| formula | space group | method | field gradient Vzz (Mo) [×10²¹ V/m²] | field gradient's asymmetry (Mo) | quadrupole coupling size (Mo) [MHz] | highest NQR line (Mo) [MHz] |
|---|---|---|---|---|---|---|
| IrMoTa$_6$ | I4/mmm | r2SCAN meta-GGA | -12.5 | 0.00 | 6.63 | 1.99 |